First-principles data

According to PBEsol, LiCu2BiS4 (I-42m) (+1.5% biaxial strain in the (001) plane, other dimensions held) has a computed band gap of 0.00 eV.